- KGd2YO4I2 (P4/mmm): r²SCAN+rVV10 (remark: the magnetic order is undecided) max. atomic moment 6.81 μ_B, magnetisation μ$_{0M}$ 0.00 T, magnetic energy difference ΔE = E$_{other}$ − E$_{FM}$ (lowest-energy other order) -3 meV per magnetic atom
- Sc$_{11}$W$_{5}$O$_{32}$ (P2, #3): r²SCAN+U (remark: the magnetic order is undecided) max. atomic moment 0.45 μ_B, magnetisation μ$_{0M}$ 0.02 T, magnetic energy difference ΔE = E$_{other}$ − E$_{FM}$ (lowest-energy other order) 0.0 meV per magnetic atom
- MnTiO$_{4}$ (P4$_{2}$/m, #84): r²SCAN+U max. atomic moment 2.59 μ_B, magnetisation μ$_{0M}$ 0.00 T, magnetic energy difference ΔE = E$_{other}$ − E$_{FM}$ (lowest-energy other order) -22 meV per magnetic atom
- MnGa$_{3}$ (P4$_{2}$/mnm, #136): r²SCAN max. atomic moment 2.08 μ_B, magnetisation μ$_{0M}$ 0.00 T, Fermi-level spin polarization magnitude 0.00 %, magnetic energy difference ΔE = E$_{other}$ − E$_{FM}$ (lowest-energy other order) -39 meV per magnetic atom
- Ni$_{4}$Rh (I4/m, #87): r²SCAN max. atomic moment 0.88 μ_B, magnetisation μ$_{0M}$ 0.82 T, Fermi-level spin polarization magnitude 74 %, magnetic energy difference ΔE = E$_{other}$ − E$_{FM}$ (lowest-energy other order) 88 meV per magnetic atom
- BaNi20N4 (P4/mmm): r²SCAN (remark: the magnetic order is undecided) max. atomic moment 0.82 μ_B, magnetisation μ$_{0M}$ 0.30 T, Fermi-level spin polarization magnitude 56 %, magnetic energy difference ΔE = E$_{other}$ − E$_{FM}$ (lowest-energy other order) 0.0 meV per magnetic atom
- K$_{3}$NaNi$_{4}$Si$_{4}$O$_{14}$ (P312, #149): r²SCAN+U max. atomic moment 1.73 μ_B, magnetisation μ$_{0M}$ 0.00 T, magnetic energy difference ΔE = E$_{other}$ − E$_{FM}$ (lowest-energy other order) -3 meV per magnetic atom
- NaSc6N2 (#164): r²SCAN (remark: the magnetic order is undecided) max. atomic moment 0.48 μ_B, magnetisation μ$_{0M}$ 0.15 T, Fermi-level spin polarization magnitude 0.00 %, magnetic energy difference ΔE = E$_{other}$ − E$_{FM}$ (lowest-energy other order) 0.0 meV per magnetic atom
- Fe2Mo3O12 (Ia-3d): r²SCAN+U max. atomic moment 4.05 μ_B, magnetisation μ$_{0M}$ 0.00 T, magnetic energy difference ΔE = E$_{other}$ − E$_{FM}$ (lowest-energy other order) -10 meV per magnetic atom [expt.: Fe2Mo3O12 (monoclinic, P21/c): ordered moment 4.34 μB (for Fe, 2 K, average over the Fe sites, powder neutron diffraction)]
- NaLiLa$_{4}$Co$_{2}$O$_{12}$ (R$\bar{3}$, #148): r²SCAN max. atomic moment 1.43 μ_B, magnetisation μ$_{0M}$ 0.20 T, magnetic energy difference ΔE = E$_{other}$ − E$_{FM}$ (lowest-energy other order) 7 meV per magnetic atom
- Y$_{7}$TiGeW$_{7}$O$_{32}$ (P1, #1): HSE06 (remark: the magnetic order is undecided) max. atomic moment 0.39 μ_B, magnetisation μ$_{0M}$ 0.02 T, magnetic energy difference ΔE = E$_{other}$ − E$_{FM}$ (lowest-energy other order) -6 meV per magnetic atom
- NaV$_{6}$S$_{8}$ (P2, #3): r²SCAN max. atomic moment 2.13 μ_B, magnetisation μ$_{0M}$ 0.00 T, Fermi-level spin polarization magnitude 0.00 %
- Mg$_{5}$Cd$_{2}$NiO$_{8}$ (P4/mmm, #123): r²SCAN+U max. atomic moment 1.65 μ_B, magnetisation μ$_{0M}$ 0.00 T, magnetic energy difference ΔE = E$_{other}$ − E$_{FM}$ (lowest-energy other order) -82 meV per magnetic atom
- Ac$_{2}$OsN$_{3}$ (Immm, #71): r²SCAN+rVV10 max. atomic moment 0.47 μ_B, magnetisation μ$_{0M}$ 0.00 T, Fermi-level spin polarization magnitude 0.00 %, magnetic energy difference ΔE = E$_{other}$ − E$_{FM}$ (lowest-energy other order) -15 meV per magnetic atom
- Sr$_{3}$Ru$_{5}$O$_{15}$(O$_{2}$) (P$\bar{1}$, #2): r²SCAN max. atomic moment 1.41 μ_B, magnetisation μ$_{0M}$ 0.00 T, magnetic energy difference ΔE = E$_{other}$ − E$_{FM}$ (lowest-energy other order) -200.8 meV per magnetic atom
- Y$_{7}$Al$_{16}$NbN$_{24}$ (Pm, #6): r²SCANh (remark: the magnetic order is undecided) max. atomic moment 0.85 μ_B, magnetisation μ$_{0M}$ 0.04 T
- FeVO$_{3}$ (R$\bar{3}$, #148): r²SCAN+U max. atomic moment 3.87 μ_B, magnetisation μ$_{0M}$ 0.69 T, magnetic energy difference ΔE = E$_{other}$ − E$_{FM}$ (lowest-energy other order) -181.7 meV per magnetic atom [expt.: FeVO3 (phase not stated): saturation moment per atom 0.03 μB (4.2 K, at 11 kG, weak net moment, vibrating coil magnetometer)]
- Mo$_{2}$Ni$_{3}$Si (P6$_{3}$/mmc, #194): r²SCAN (remark: the magnetic order is undecided) max. atomic moment 0.43 μ_B, magnetisation μ$_{0M}$ 0.00 T, Fermi-level spin polarization magnitude 0.00 %, magnetic energy difference ΔE = E$_{other}$ − E$_{FM}$ (lowest-energy other order) 0.0 meV per magnetic atom
- Fe$_{3}$O$_{4}$ (iron(II,III) oxide) (R$\bar{3}$m, #166): r²SCAN+U+rVV10 max. atomic moment 3.66 μ_B, magnetisation μ$_{0M}$ 0.00 T, magnetic energy difference ΔE = E$_{other}$ − E$_{FM}$ (lowest-energy other order) -158 meV per magnetic atom [expt.: Fe3O4 (Fd-3m): ordered moment 3.7 μB (powder, for Fe, 298 K, B (octahedral) site, room temperature uncertain); Fe3O4 (magnetite, Fd-3m): saturation magnetisation 0.63 T]
- Co8Al7 (P4/m): r²SCAN max. atomic moment 2.25 μ_B, magnetisation μ$_{0M}$ 0.23 T, Fermi-level spin polarization magnitude 70 %, magnetic energy difference ΔE = E$_{other}$ − E$_{FM}$ (lowest-energy other order) 11 meV per magnetic atom
- Y2CoRu (Fm-3m): r²SCAN max. atomic moment 1.57 μ_B, magnetisation μ$_{0M}$ 0.00 T, Fermi-level spin polarization magnitude 0.00 %, magnetic energy difference ΔE = E$_{other}$ − E$_{FM}$ (lowest-energy other order) -64 meV per magnetic atom
- Al$_{7}$TiTa$_{16}$O$_{48}$ (Fmmm, #69): r²SCAN (remark: the magnetic order is undecided) max. atomic moment 0.46 μ_B, magnetisation μ$_{0M}$ 0.01 T, Fermi-level spin polarization magnitude 19 %, magnetic energy difference ΔE = E$_{other}$ − E$_{FM}$ (lowest-energy other order) -1 meV per magnetic atom
- KBa$_{7}$Sr$_{7}$Gd(O$_{2}$)$_{16}$ (P1, #1): r²SCAN (remark: the magnetic order is undecided) max. atomic moment 6.86 μ_B, magnetisation μ$_{0M}$ 0.11 T, magnetic energy difference ΔE = E$_{other}$ − E$_{FM}$ (lowest-energy other order) 0.0 meV per magnetic atom
- CoMnO$_{2}$ (Pna2$_{1}$, #33): r²SCAN+U max. atomic moment 4.01 μ_B, magnetisation μ$_{0M}$ 0.46 T, magnetic energy difference ΔE = E$_{other}$ − E$_{FM}$ (lowest-energy other order) -111 meV per magnetic atom